First-principles data

compound  space group  system  functional  result  measured
monoclinic TiSnWO7  #14  -  r²SCAN+rVV10  density 6.77 g/cm³; cohesive energy 6.15 eV/atom  -
triclinic Cr9Si2O15(CH3)2(BO3)  #2  (001) face  r²SCAN+U+rVV10  surface energy 0.07 J/m2  -
Ta3Nb2O11ClF  Pmmn  -  r²SCAN+D4  formation energy -2.93 eV/atom  -
Tl2TiNb12O33  Cmmm  -  DFT-r2SCAN  formation energy -2.79 eV/atom  -
Ba4Sc7HfZr4SbS23  P1  -  r²SCAN+rVV10  density 3.52 g/cm³; cohesive energy 5.66 eV/atom  -
monoclinic Co2RhPt  #10  -  DFT-r2SCAN  largest atomic moment 2.21 μB; magnetisation 1.23 T; size of the spin polarisation at Fermi level 45 %; lead of parallel spins over the best other order 61 meV per magnetic atom  -
rhombohedral CuTaO3(10-10) slab  #167  -  r²SCAN+U+rVV10  ionization potential 5.51 eV  -
orthorhombic Hf2NbN3  #63  -  DFT-r2SCAN  theoretical band gap 0.00 eV  -
NiMo6Te8  P-1  -  DFT-r2SCAN  volume 24.2 Å³/atom  -
trigonal Ca7Cd2Se3S6  #164  -  an optimally tuned hybrid with spin-orbit coupling  theoretical band gap 2.34 eV  -
hexagonal BaPd  #194  compare: structure  LDA against the same structure relaxed again  energy in LDA above the lower structure in its try's report 94 meV per atom  -
Gd2Co7-type La2Co7  -  -  DFT-r2SCAN  magnetic moment 1.07 μB/atom  La2Co7 (P63/mmc): saturation moment per atom = 0.733 μB